Calculated properties

DFT (r2SCAN) predicts that interstitial carbon atom at a pure-edge Lomer dislocation in cubic Si [Fd-3m, #227] (Burgers vector 1/2⟨110⟩, line along ⟨110⟩, glide plane (001), core structure: 5/7 ring, one defect per 15.4 Å of line) (remark: this method missed its lab check; the crystal between the cell's cores is strongly sheared) has a binding energy to the dislocation in charge state 0 (positive = attractive) of 1.81 eV.